According to r2SCAN+D4, Cd3Zn2S3TeSe (P1) (remark: doubtful: it includes the strain energy of another functional's geometry) has a mixing energy relative to Cd₃Zn₂S₃Se₂ and Cd₃Zn₂S₃Te₂ in the Cm structure of 2.703 meV/atom.
At the DFT-PBEsol level, Cd₆Zn₄S₆Te₃Se (P1) shows a mixing energy relative to Cd₃Zn₂S₃Se₂ and Cd₃Zn₂S₃Te₂ in the Cm structure of 0.510 meV/atom.